{"formula": "(110) facet of ZnF2", "case": "ligand transfer F* + B(CH3)3 → CH3* + BF(CH3)2, which hands CH3 to a top Zn atom (originally bonded to 5 F), 1.65 nm^2 surface supercell", "xc": "r2SCAN+rVV10", "length of the new C-Zn bond in the product [Å]": 1.96}